Calculated properties

Formula; Space group; Case; Functional; Remark; Result
CoPt2Cu2; R3m; (11-20) surface, 4.0 Å film; HSE06; -; calculated band gap 0.00 eV
RhCo3(311); Pm-3m; 5.4 Å thick film; PBEsol; -; "mean distance to the nearest neighbour 2.407 Å; distance between the film's outermost nuclei 4.225 Å; shortest distance between two atoms 2.343 Å"
AgCdHgAlS4; Ama2; -; PET-OMat-S (machine-learned potential); -; "transverse speed of sound in a polycrystal 1.721 km/s; elastic Debye temperature 199.3 K"
ordered In0.375Al0.625P; R3m; neutral interstitial Al (Al(i)), supercell size: 48 atoms, reference: pure elements; HSE06; doubtful: it includes the strain energy of another functional's geometry; formation energy 3.68 eV
Nb3Au; Pm-3n; Ir substituting for Nb, 1 in 24; SCAN+rVV10; -; density of states within about 0.4 eV of the Fermi level 1.051 states/eV per atom
NaBa2RuO6; Fm-3m; -; r2SCAN+rVV10; -; net magnetic moment 0.10 μB per atom
Nb2MnSi2; P4/mbm; -; MACE-MPA-0 (machine-learned potential); not the ground state; "elastic constant C44 156.3 GPa; Poisson's ratio (Hill average) 0.240; longitudinal speed of sound in a polycrystal 6.163 km/s; transverse speed of sound in a polycrystal 3.603 km/s; elastic Debye temperature 485.4 K"
Zr2Ni2Sn(100); P42/mnm; 10.5 Å thick film; HSEsol; -; density of states within about 0.2 eV of the Fermi level 0.515 states/eV per atom
Sr3Fe2PbO9; P-3m1; -; TM; -; net magnetic moment 0.52 μB per atom
Zr2SeTe3; Pm; sheet, 1 layer; LDA; doubtful; work function 5.14 eV
Nb3Se5; P1; substitutional S impurity at the Se site (S(Se)) (site 4 of 10), substitution level 1/30; PBEsol; doubtful: the cell isn't fully relaxed; substitution energy -0.44 eV
GeSi2C2Sn; P63mc; neutral antisite Sn on the Si sublattice (Sn(Si)) (3-fold site), 36-site supercell; r2SCAN; -; density of states within about 0.4 eV of the Fermi level 0.121 states/eV per atom
Au3Ag2Zn2(001); C2/m; 12.6 Å thick film; PBEsol; -; surface energy 1.38 J/m²
Cd4ZnS4Te; R3m; substitutional Au impurity at the Cd site (Au(Cd)) (site 4 of 4), substitution level 1/16; PBEsol; doubtful; "net spin moment of the cell 0.278 μB; largest spin moment on one atom 0.029 μB"
Sr2BiI; -; (11-20)-oriented slab, ≈10-Å-thick layer with the outermost Bi substituted by As, indices in the ordered crystal's lattice basis; HSE06; -; ionization potential 3.71 eV
ZrFePd4; F-43m; -; LAK; -; "density of states within about 0.4 eV of the Fermi level 0.886 states/eV per atom; spin polarisation near the Fermi level -59.70 %; largest spin moment on one atom 3.411 μB"
RaSr2F6; I4/mmm; (100) surface, 8.4 Å film; r2SCAN; -; surface energy 0.52 J/m²
Ti4Ru2Ir; P-1; -; HSE06; -; density of states within about 0.4 eV of the Fermi level 0.499 states/eV per atom
Sc4PtNi2Au(10-10); R-3m; 3.9 Å thick film; r2SCAN+rVV10; doubtful: it includes the strain energy of another functional's geometry; surface energy 1.70 J/m²
Zr3RhCo2Ga3; P-62m; -; HSE06; -; density of states within about 0.2 eV of the Fermi level 0.422 states/eV per atom
Fr2ZnTe2; C2/c; substitutional I impurity at the Te site (I(Te)), substitution level 1/12; HSE06; doubtful: it includes the strain energy of another functional's geometry; substitution energy 1.00 eV
Ti3Nb2(001); I4/mmm; 7.3 Å thick film; rev-vdW-DF2; doubtful: it includes the strain energy of another functional's geometry; surface energy 1.89 J/m²
NiAgZn4; -; (100)-oriented slab, thickness ≈ 13 Å, indexed as {001} in the underlying tetragonal cell, Cd substituted for the outermost Zn; r2SCAN; -; density of states within about 0.2 eV of the Fermi level 0.368 states/eV per atom
Na2Li2PbSb2; -; (10-11)-oriented slab, film thickness ~8 Å, plane indexed on the ordered lattice; HSE06; -; calculated smallest direct gap 0.796 eV
AlB2P2As; C2; Se substituting for P (next to 2 Al and 2 B), 1 in 12; r2SCAN; -; "calculated widest gap near the Fermi level 0.342 eV; calculated gap between filled and empty levels 0.342 eV"
NdTlS2; R-3m; (11-20) surface, 4.1 Å film; PBEsol; -; largest spin moment on one atom 3.016 μB
ZrNb2CN2(10-10); P-3m1; 5.5 Å thick film; optB88-vdW; -; work function 4.45 eV
BaNiGe; P4/nmm; -; BEEF-vdW; -; density of states within about 0.2 eV of the Fermi level 0.730 states/eV per atom
sodium hexafluorostannate(IV); P-31m; substitutional Cl impurity at the F site (Cl(F)), substitution level 1/36; PBEsol; -; substitution energy 2.36 eV
RaBiO2I(100); Cmcm; 12.3 Å thick film; HISS; -; electron affinity 3.44 eV
ordered Sc3Hf0.5Zr0.5; Pmm2; -; OFR2; -; "density of states within about 0.4 eV of the Fermi level 1.496 states/eV per atom; energy of mixing from Sc3Zr and Sc3Hf in the Pmmn structure 0.468 meV/atom"
dipotassium hexafluorozirconate(110); C2/c; 11.3 Å thick film; TM; -; ionization potential 7.07 eV